Simulation summary

nitrogen-containing Σ = 5 (001) twist boundary in face-centred cubic Rh, areal solute density 1.38 atoms/nm²; DFT-r2SCAN (remark: this method missed its lab check); ΔE_seg of the lowest-energy segregation site vs. the most stable bulk Rh site (negative = favourable): -1.03 eV
B diffusion along the coincidence interface of Rh(111) with two sheets of graphene, lattice-matched at 13:16 surface cells with a 13.9° twist, mismatch strain of -1.6% and -1.6% taken up by graphene; r2SCAN+rVV10 (remark: the same calculation in r2SCAN missed its lab check; an idealized interface); segregation energy relative to the most stable site in bulk Rh (negative = favourable): -0.48 eV